{"formula": "α-cristobalite SiO2(101) surface with a single-silanol density of 4.9 nm⁻²", "case": "reaction O-Ni(acac)* + N2H4 → O-Ni(NHNH2)* + Hacac (co-reactant's ligand exchange; following O-H* + Ni(acac)2 → O-Ni(acac)* + Hacac; the grafted Ni is bonded to one O and one OH of the surface), 1.63 nm² cell", "xc": "transition-state theory on HSE06-D3(BJ)//r²SCAN+rVV10", "remark": "r2SCAN+rVV10 missed its lab check on barriers; a spin crossing wasn't calculated; the products lie above the transition state", "log₁₀ of the rate of crossing the barrier from the gas, per free site, in s⁻¹, at p = 1 Torr and T = 100 °C": -2.4, "log₁₀ of the rate of crossing the barrier from the gas, per free site, in s⁻¹, at p = 1 Torr and T = 200 °C": -1.8, "log₁₀ of the rate of crossing the barrier from the gas, per free site, in s⁻¹, at p = 1 Torr and T = 300 °C": -1.3, "log₁₀ of the rate of crossing the barrier from the gas, per free site, in s⁻¹, at p = 1 Torr and T = 400 °C": -1.0, "log10(k/s⁻¹) from the adsorbed state at 100 °C": -0.6, "log10(k/s⁻¹) from the adsorbed state at 200 °C": 2.3}
{"formula": "Mo", "sg": "Im-3m, no. 229", "case": "(100) cleavage through a layer of substitutional Sn on Mo sites, 2.52 Sn per nm² or 1 per 4 primitive cells of the plane, neutral cell, cut between atomic planes 1.58 Å apart, with Sn on the relaxed surface after cleaving", "xc": "r²SCAN", "remark": "r2SCAN probably overstates the clean faces' magnetism", "net Bader charge of tin [e]": -0.27, "minimum Sn-Mo distance [Å]": 2.938, "signed perpendicular distance Δz of Sn above the outermost atom of the host [Å]": 0.51}
{"formula": "isolated Sb adatom at the A-type step (square microfacet) of Ni(111)", "xc": "RPBE", "d(Ni)_min at the bottom of the step [Å]": 2.59, "q_Bader at the step foot [e]": 0.18, "size of the Hirshfeld local spin moment at the step foot [μ_B]": 0.01}
{"formula": "Si–Si oxidation in SiF3–Si(OH)3 (Si cluster model) by CH3COOOH(aq)", "case": "3 further explicit waters, etchant at 1 mol/L, multistep oxidation", "xc": "r²SCAN-D4/SMD//B3LYP-D4", "remark": "this method missed its lab check", "ΔGRC relative to isolated reactants (T = 25 °C) [kJ/mol]": 3.9, "ΔG‡(TS1) vs. separated reactants (Si–O formation + H transfer, 25 °C) [kJ/mol]": 13.8, "Gibbs energy of the addition intermediate at 25 °C measured from the isolated reactants [kJ/mol]": -3.6, "Gibbs free energy of TS2 (Si–O formation, Si–Si and O–O cleavage, H transfer) relative to the separated reactants at 25 °C [kJ/mol]": -12.9, "relative Gibbs energy of the post-reaction complex (25 °C, separated reactants as zero) [kJ/mol]": -569.9}
{"formula": "amorphous indium gallium zinc oxide with an atomic ratio of In:Ga:Zn = 10:1:1", "case": "O atom (bonded to 3 In; 3.57 Å from the defect) at an O vacancy (charge 0; the missing O was bonded to 4 In; nearest metals In at 1.5 Å, In at 1.9 Å, In at 2.4 Å, In at 2.6 Å and In at 3.7 Å)", "xc": "r²SCAN", "remark": "not checked against measurements; a learned potential made the glass; includes a lasting rearrangement of the glass; with the core hole its sign may differ", "initial-state O 1s core-level binding energy shift relative to the O average in the defect-free film [eV]": -0.39, "initial-state O 1s core-level binding energy shift relative to the same atom in the defect-free structure [eV]": -0.19}
{"formula": "pristine Co(0001)", "case": "C atom (bonded to H and 2 C) of intact adsorbed PhSH, coverage 1.19 per nm²", "xc": "r²SCAN ΔSCF on r²SCAN+rVV10 geometries", "remark": "its lab check passed, but had no case like this; at best metastable, as a reacted form is lower", "C 1s binding energy (referenced to the Fermi level, calibrated to one measured line) [eV]": 284.69}
{"formula": "amorphous ternary oxide containing indium and zinc in a mole ratio of 2 to 1", "case": "Zn atom (neighbours O at 1.93, 1.94 and 2.06 Å; H at 1.74 Å; nearest metal Zn at 2.85 Å; 1.74 Å from the defect) at interstitial H (charge -1; as H on metal; nearest metals Zn at 1.7 Å, In at 1.9 Å, Zn at 2.8 Å, Zn at 3.0 Å and Zn at 3.4 Å)", "xc": "r²SCAN", "remark": "not checked against measurements; a learned potential made the glass; usually not the lowest form at this charge; includes a lasting rearrangement of the glass; without the cell's charged background, about 0.2 eV higher per unit of positive charge; with the core hole its sign may differ", "initial-state Zn 1s core-level binding energy shift relative to the Zn average in the defect-free film [eV]": 0.73, "initial-state Zn 1s core-level binding energy shift relative to the same atom in the defect-free structure [eV]": 0.48}
{"formula": "C2H2* → 2 CH* on Rh(100)", "xc": "harmonic transition-state theory on optB88-vdW//rev-vdW-DF2", "remark": "the same calculation in rev-vdW-DF2 missed its lab check on barriers", "log10(k1/s⁻¹), forward step, T = 200 °C": -0.3, "log10(k1/s⁻¹), forward step, T = 300 °C": 2.1, "log10(k1/s⁻¹), forward step, T = 400 °C": 3.7, "log10(k_rev/s⁻¹) at 300 °C, per site at unit coverages": -2.4, "log10 of the reactive sticking coefficient at 300 °C": 0.0}
{"formula": "bare GaP(110)", "case": "etch step HF(g) → F (on 1 Ga) + H (on 1 P) (HF splitting its H-F bond, starting over Ga and P), 1.25 nm² cell", "xc": "rev-vdW-DF2//r²SCAN+rVV10", "remark": "not checked against measurements", "initial-state adsorption energy E_ads (negative values indicate binding) [eV]": -0.56, "ΔE_rxn (separated reactants → product) [eV]": -0.89, "ΔE of the same dissociation (separated reactants → most stable product found, not necessarily bonded as written) [eV]": -1.07}
{"formula": "gaseous Cu(nacnac)(CNMe)", "case": "name: (N,N'-dimethyl-2,4-pentanediiminato)(methyl isocyanide)copper", "xc": "B2GP-PLYP-D3(BJ)//ωB97X-D3(BJ)", "remark": "not checked against measurements; spin-contaminated", "IE_v [eV]": 6.37, "adiabatic ionisation energy [eV]": 6.29}
{"formula": "bare Ir(111) surface", "case": "band of the rock of CH2 bonded to C and Ir (mixed with the rock of CH3 bonded to C; 2 modes per cell) at the reacting site after the step ZnEt* → Zn* + Et* (earlier: ZnEt2 dissociates at its bond to Et), 1.0 nm² cell", "xc": "rev-vdW-DF2", "remark": "such values missed their lab check in r2SCAN+rVV10; the product may have lower forms", "intensity-weighted band centre (harmonic) [1/cm]": 640}
{"formula": "Be/Si co-substituted wurtzite GaN with cation-site fractions of 25% Be and 25% Si", "case": "stress-free, one quasi-random Ga24Be12Si12N48 cell, uniform polarization reversal through the layered hexagonal structure", "xc": "r²SCAN", "remark": "the same calculation in r2SCAN+rVV10 missed its lab check; real films switch at far lower fields", "intrinsic coercive field from max. dE/dP along the path, forward switching [MV/cm]": 42.9, "backward intrinsic coercive field (maximum-slope estimate from the switching path) [MV/cm]": 43.8}
{"formula": "F⁻-mediated oxidation of the Si-Si linkage of cluster SiH(SiH3)F-SiH3 (silicon model) by H2O2 in H2O", "case": "3 further explicit waters, etchant at 1 mol/L, its parts already together, multistep oxidation", "xc": "ωB97M-V/C-PCM//B3LYP-D4", "remark": "this method missed its lab check; the change with temperature is unreliable", "log₁₀(k_TST/s⁻¹) per bond (80 °C, [preassociated etchant] = 1 M)": 5.0}
{"formula": "the gas-phase dissociative electron attachment e⁻ + NbF4(NHtBu) → NbF3(NHtBu) + F⁻", "xc": "PBE0-D3(BJ)//ωB97X-D3(BJ)", "remark": "not checked against measurements", "reaction threshold energy from thermochemistry at 0 K [eV]": 1.88}
{"formula": "amorphous ternary oxide containing indium and zinc in a mole ratio of 1 to 3", "case": "Zn atom (neighbours O at 1.93, 1.94 and 2.00 Å; H at 1.61 Å; nearest metal Zn at 2.51 Å; 1.61 Å from the defect) at an O vacancy holding one H (charge 0; as H on metal; the missing O was bonded to 1 In and 3 Zn; nearest metals Zn at 1.6 Å, In at 2.1 Å, Zn at 2.1 Å, Zn at 2.1 Å and Zn at 3.1 Å)", "xc": "LAK on r²SCAN geometries", "remark": "not checked against measurements; a learned potential made the glass; it may ionize in a larger cell; the isotropic part lacks core polarization; this form is never the stable one in HSE06", "isotropic ⁶⁷Zn hyperfine coupling constant [MHz]": 19.5, "⁶⁷Zn hyperfine coupling Axx (smallest-magnitude principal value) [MHz]": 16.0, "principal value of A(⁶⁷Zn) with the second-largest magnitude [MHz]": 18.2, "⁶⁷Zn hyperfine tensor eigenvalue of greatest magnitude [MHz]": 24.4}
{"formula": "diamond cubic Si", "case": "complex formed by a substitutional selenium impurity and a substitutional tin impurity, charge +1, spin 1/2, about C3v symmetry, nucleus: Si with 4 Si at 2.36 Å, 5.81 Å from the atom with the most spin, mean of 6 alike", "xc": "r²SCAN on HSE06 geometries", "remark": "probably depends on the cell's size", "spin density integrated over the atom's Voronoi cell [electrons]": 0.008}